Calculated properties

According to optB88-vdW//rev-vdW-DF2, SiH2I2 adsorbed on Si-terminated C54-TiSi2(111) precovered with 10.3 CH3 per nm² (1.36 nm² cell) (remark: the same calculation in rev-vdW-DF2 missed its lab check on clean surfaces; the surface itself rearranges; the layer rearranges into a lower form than its reference; the layer has a lower arrangement that the search missed; may include a further rebuilding of the surface) has an adsorption energy (negative if bound) of -0.60 eV.

At the rev-vdW-DF2//r²SCAN+rVV10 level, RuCp2 adsorbed on bare β-Si3N4(0001) (coverage 0.67 per nm², intact) (remark: not checked against measurements; partly dissociated, with a bond stretched by over 18%; the surface is metastable, as it has a lower form) shows an adsorption energy (negative if bound) of -3.16 eV.